First-principles data

Zn3AgRb4F12 (Im-3m); DFT-r2SCAN; energy of formation -2.61 eV per atom